{"compound": "S at the Σ7 (321)[-111] symmetric tilt grain boundary in bcc Mo", "system": "1.08 solute atoms per nm²", "method": "DFT (r2SCAN)", "remark": "this method missed its lab check", "lowest segregation energy E_seg,min with respect to the most stable solute site in bulk Mo (negative if bound) [eV]": -2.47}